Computed values

Q: What does Boltzmann equation in PET-MAD, on a structure that the potential relaxed and DFT didn't give for LaWN3 [R3c] (temperature: 300)?
A: The share of the lattice thermal conductivity that is tunnelling between modes at 300 K by the Boltzmann equation in a learned potential is 5 %, the share of the heat-carrying phonons' scattering that is by four-phonon collisions at 300 K by the Boltzmann equation in a learned potential is 5 % and the free path beyond which half of the heat is carried at 300 K by the Boltzmann equation in a learned potential is 36.5 nm.

Task: estimate the Boltzmann equation in PET-MAD, on a structure that the potential relaxed and DFT didn't result for rhombohedral perovskite LaAlO3 (temperature: 300, grain: 20).
Answer: share of the lattice thermal conductivity that is tunnelling between modes at 300 K by the Boltzmann equation in a learned potential 7 %, share of the heat-carrying phonons' scattering that is by four-phonon collisions at 300 K by the Boltzmann equation in a learned potential 7 %, free path beyond which half of the heat is carried at 300 K by the Boltzmann equation in a learned potential 5.0 nm and mean lattice thermal conductivity in grains of 20 nm at 300 K by the Boltzmann equation in a learned potential 7.52 W/(m K)

Q: What does Boltzmann equation in PET-MAD, on a structure that the potential relaxed and DFT didn't give for Na3AlP2 [Ibam] (temperature: 300)?
A: The share of the lattice thermal conductivity that is tunnelling between modes at 300 K by the Boltzmann equation in a learned potential is 23 %, the share of the heat-carrying phonons' scattering that is by four-phonon collisions at 300 K by the Boltzmann equation in a learned potential is 17 % and the free path beyond which half of the heat is carried at 300 K by the Boltzmann equation in a learned potential is 3.1 nm.

Task: estimate the Boltzmann equation in PET-MAD, on a structure that the potential relaxed and DFT didn't result for tetragonal cadmium beryllium fluoride (CdBeF4) [I4_1/a, no. 88] (temperature: 300).
Answer: share of the lattice thermal conductivity that is tunnelling between modes at 300 K by the Boltzmann equation in a learned potential 10 %, share of the heat-carrying phonons' scattering that is by four-phonon collisions at 300 K by the Boltzmann equation in a learned potential 9 % and free path beyond which half of the heat is carried at 300 K by the Boltzmann equation in a learned potential 13.1 nm

Task: estimate the Boltzmann equation in PET-MAD, on a structure that the potential relaxed and DFT didn't result for tetragonal intermetallic RbCaBi [P4/nmm, no. 129] (temperature: 300).
Answer: share of the lattice thermal conductivity that is tunnelling between modes at 300 K by the Boltzmann equation in a learned potential 2 %, share of the heat-carrying phonons' scattering that is by four-phonon collisions at 300 K by the Boltzmann equation in a learned potential 18 % and free path beyond which half of the heat is carried at 300 K by the Boltzmann equation in a learned potential 22.5 nm

Q: What does Boltzmann equation in PET-MAD, on a structure that the potential relaxed and DFT didn't give for trigonal ordered Na0.5Li0.5TaS2 [P-3m1, no. 164] (temperature: 300)?
A: The share of the lattice thermal conductivity that is tunnelling between modes at 300 K by the Boltzmann equation in a learned potential is 2 %, the share of the heat-carrying phonons' scattering that is by four-phonon collisions at 300 K by the Boltzmann equation in a learned potential is 13 % and the free path beyond which half of the heat is carried at 300 K by the Boltzmann equation in a learned potential is 33.9 nm.

Q: What does Boltzmann equation in PET-OMat, on a structure that the potential relaxed and DFT didn't give for Pd3UO6 [P-3m1] (temperature: 300)?
A: The share of the lattice thermal conductivity that is tunnelling between modes at 300 K by the Boltzmann equation in a learned potential is 2 %, the share of the heat-carrying phonons' scattering that is by four-phonon collisions at 300 K by the Boltzmann equation in a learned potential is 4 % and the free path beyond which half of the heat is carried at 300 K by the Boltzmann equation in a learned potential is 55.4 nm.

Q: What does Boltzmann equation in PET-MAD, on a structure that the potential relaxed and DFT didn't give for monoclinic sodium bismuth telluride (NaBi5Te8) [C2/m, no. 12] (temperature: 300)?
A: The share of the lattice thermal conductivity that is tunnelling between modes at 300 K by the Boltzmann equation in a learned potential is 25 %, the share of the heat-carrying phonons' scattering that is by four-phonon collisions at 300 K by the Boltzmann equation in a learned potential is 11 % and the free path beyond which half of the heat is carried at 300 K by the Boltzmann equation in a learned potential is 11.7 nm.

Q: What does Boltzmann equation in PET-MAD, on a structure that the potential relaxed and DFT didn't give for tetragonal La4AsO4I [P4/mmm, no. 123] (temperature: 300)?
A: The share of the lattice thermal conductivity that is tunnelling between modes at 300 K by the Boltzmann equation in a learned potential is 2 %, the share of the heat-carrying phonons' scattering that is by four-phonon collisions at 300 K by the Boltzmann equation in a learned potential is 11 % and the free path beyond which half of the heat is carried at 300 K by the Boltzmann equation in a learned potential is 23.4 nm.

Task: estimate the Boltzmann equation in PET-MAD, on a structure that the potential relaxed and DFT didn't result for tetragonal Ba3Ge4Te [I4/mcm, no. 140] (temperature: 300).
Answer: share of the lattice thermal conductivity that is tunnelling between modes at 300 K by the Boltzmann equation in a learned potential 22 %, share of the heat-carrying phonons' scattering that is by four-phonon collisions at 300 K by the Boltzmann equation in a learned potential 20 % and free path beyond which half of the heat is carried at 300 K by the Boltzmann equation in a learned potential 5.3 nm

Q: What does Boltzmann equation in PET-MAD, on a structure that the potential relaxed and DFT didn't give for monoclinic mercury platinum oxide (Hg2Pt3O8) [C2/m, no. 12] (temperature: 300)?
A: The share of the lattice thermal conductivity that is tunnelling between modes at 300 K by the Boltzmann equation in a learned potential is 2 %, the share of the heat-carrying phonons' scattering that is by four-phonon collisions at 300 K by the Boltzmann equation in a learned potential is 7 % and the free path beyond which half of the heat is carried at 300 K by the Boltzmann equation in a learned potential is 31.7 nm.

Q: What does Boltzmann equation in PET-MAD, on a structure that the potential relaxed and DFT didn't give for rhombohedral sodium rhodium oxide (NaRhO2) [R-3m, no. 166] (temperature: 300)?
A: The share of the lattice thermal conductivity that is tunnelling between modes at 300 K by the Boltzmann equation in a learned potential is 1 %, the share of the heat-carrying phonons' scattering that is by four-phonon collisions at 300 K by the Boltzmann equation in a learned potential is 10 % and the free path beyond which half of the heat is carried at 300 K by the Boltzmann equation in a learned potential is 67.3 nm.

Task: estimate the Boltzmann equation in PET-MAD, on a structure that the potential relaxed and DFT didn't result for K2SrBeI6 [Cmc21] (temperature: 300).
Answer: share of the lattice thermal conductivity that is tunnelling between modes at 300 K by the Boltzmann equation in a learned potential 36 %, share of the heat-carrying phonons' scattering that is by four-phonon collisions at 300 K by the Boltzmann equation in a learned potential 11 % and free path beyond which half of the heat is carried at 300 K by the Boltzmann equation in a learned potential 8.4 nm

Task: estimate the Boltzmann equation in PET-MAD, on a structure that the potential relaxed and DFT didn't result for tetragonal thorium phosphide (ThP2) [I4mm, no. 107] (temperature: 300).
Answer: share of the lattice thermal conductivity that is tunnelling between modes at 300 K by the Boltzmann equation in a learned potential 1 %, share of the heat-carrying phonons' scattering that is by four-phonon collisions at 300 K by the Boltzmann equation in a learned potential 5 % and free path beyond which half of the heat is carried at 300 K by the Boltzmann equation in a learned potential 96.2 nm

Task: estimate the Boltzmann equation in PET-MAD, on a structure that the potential relaxed and DFT didn't result for trigonal Th2N2S [P-3m1, no. 164] (temperature: 300).
Answer: share of the lattice thermal conductivity that is tunnelling between modes at 300 K by the Boltzmann equation in a learned potential 0.0 %, share of the heat-carrying phonons' scattering that is by four-phonon collisions at 300 K by the Boltzmann equation in a learned potential 6 % and free path beyond which half of the heat is carried at 300 K by the Boltzmann equation in a learned potential 65.5 nm

Q: What does Boltzmann equation in PET-OMat, on a structure that the potential relaxed and DFT didn't give for tetragonal intermetallic Ta3Fe4Os2Al3 [I4/mmm, no. 139] (temperature: 300)?
A: The share of the lattice thermal conductivity that is tunnelling between modes at 300 K by the Boltzmann equation in a learned potential is 1 %, the share of the heat-carrying phonons' scattering that is by four-phonon collisions at 300 K by the Boltzmann equation in a learned potential is 2 % and the free path beyond which half of the heat is carried at 300 K by the Boltzmann equation in a learned potential is 140.4 nm.

Q: What does Boltzmann equation in PET-MAD, on a structure that the potential relaxed and DFT didn't give for trigonal palladium platinum tin sulfide (PdPtSnS6) [P3m1, no. 156] (temperature: 300)?
A: The share of the lattice thermal conductivity that is tunnelling between modes at 300 K by the Boltzmann equation in a learned potential is 0.0 %, the share of the heat-carrying phonons' scattering that is by four-phonon collisions at 300 K by the Boltzmann equation in a learned potential is 5 % and the free path beyond which half of the heat is carried at 300 K by the Boltzmann equation in a learned potential is 145.7 nm.

Task: estimate the Boltzmann equation in PET-OMat, on a structure that the potential relaxed and DFT didn't result for orthorhombic neodymium tantalum oxide (Nd3TaO7) [C222_1, no. 20] (temperature: 300).
Answer: share of the lattice thermal conductivity that is tunnelling between modes at 300 K by the Boltzmann equation in a learned potential 17 %, share of the heat-carrying phonons' scattering that is by four-phonon collisions at 300 K by the Boltzmann equation in a learned potential 5 % and free path beyond which half of the heat is carried at 300 K by the Boltzmann equation in a learned potential 34.1 nm

Q: What does Boltzmann equation in PET-MAD, on a structure that the potential relaxed and DFT didn't give for monoclinic CaLa2S2I4 [C2/m, no. 12] (temperature: 300)?
A: The share of the lattice thermal conductivity that is tunnelling between modes at 300 K by the Boltzmann equation in a learned potential is 11 %, the share of the heat-carrying phonons' scattering that is by four-phonon collisions at 300 K by the Boltzmann equation in a learned potential is 11 % and the free path beyond which half of the heat is carried at 300 K by the Boltzmann equation in a learned potential is 7.4 nm.

Q: What does Boltzmann equation in PET-MAD, on a structure that the potential relaxed and DFT didn't give for rhombohedral YBO3 [R-3c, no. 167] (temperature: 300, grain: 20)?
A: The share of the lattice thermal conductivity that is tunnelling between modes at 300 K by the Boltzmann equation in a learned potential is 5 %, the share of the heat-carrying phonons' scattering that is by four-phonon collisions at 300 K by the Boltzmann equation in a learned potential is 7 %, the free path beyond which half of the heat is carried at 300 K by the Boltzmann equation in a learned potential is 15.2 nm and the mean lattice thermal conductivity in grains of 20 nm at 300 K by the Boltzmann equation in a learned potential is 3.75 W/(m K).

Q: What does Boltzmann equation in PET-MAD, on a structure that the potential relaxed and DFT didn't give for rhombohedral KSbO3 [R-3, no. 148] (temperature: 300)?
A: The share of the lattice thermal conductivity that is tunnelling between modes at 300 K by the Boltzmann equation in a learned potential is 3 %, the share of the heat-carrying phonons' scattering that is by four-phonon collisions at 300 K by the Boltzmann equation in a learned potential is 5 % and the free path beyond which half of the heat is carried at 300 K by the Boltzmann equation in a learned potential is 36.4 nm.

Q: What does Boltzmann equation in PET-MAD, on a structure that the potential relaxed and DFT didn't give for rhombohedral sodium bismuth indium oxide (NaBi2InO6) [R3, no. 146] (temperature: 300)?
A: The share of the lattice thermal conductivity that is tunnelling between modes at 300 K by the Boltzmann equation in a learned potential is 11 %, the share of the heat-carrying phonons' scattering that is by four-phonon collisions at 300 K by the Boltzmann equation in a learned potential is 5 % and the free path beyond which half of the heat is carried at 300 K by the Boltzmann equation in a learned potential is 35.1 nm.

Q: What does Boltzmann equation in PET-MAD, on a structure that the potential relaxed and DFT didn't give for tetragonal lithium bismuth palladium oxide (LiBiPd2O4) [P4/nmm, no. 129] (temperature: 300)?
A: The share of the lattice thermal conductivity that is tunnelling between modes at 300 K by the Boltzmann equation in a learned potential is 2 %, the share of the heat-carrying phonons' scattering that is by four-phonon collisions at 300 K by the Boltzmann equation in a learned potential is 5 % and the free path beyond which half of the heat is carried at 300 K by the Boltzmann equation in a learned potential is 79.2 nm.

Task: estimate the Boltzmann equation in PET-MAD, on a structure that the potential relaxed and DFT didn't result for orthorhombic RaTeS3 [Pnma, no. 62] (temperature: 300).
Answer: share of the lattice thermal conductivity that is tunnelling between modes at 300 K by the Boltzmann equation in a learned potential 22 %, share of the heat-carrying phonons' scattering that is by four-phonon collisions at 300 K by the Boltzmann equation in a learned potential 12 % and free path beyond which half of the heat is carried at 300 K by the Boltzmann equation in a learned potential 10.0 nm